[GGA-PBEsol] L12-ordered NiPt3, Zn atom occupying a Pt lattice site (ZnPt), 16.7% Zn: lattice constant a = 3.800 Å, mean distance from the doped site to its 12 nearest neighbours = 2.687 Å, change in volume per atom = -1.972 %
[PET-OMat-S (machine-learned potential)] InGa3P4 [R3m], Si substituting for Ga (site 3 of 3), under +3% of biaxial strain in the (0001) plane ({111} on the underlying cubic axes), 1 in 12: substitution energy = 0.89 eV
[PBE+D3(BJ)] ZrSSe [P-3m1], sheet, 2 layers: cleavage energy = 0.42 J/m2
[PW91] InGa2AlAs4 [P-4m2, No. 115], Cd atom occupying an In lattice site (CdIn), 1 in 4 (remark: doubtful): net spin moment of the cell = 0.000 μB, largest spin moment on one atom = 0.000 μB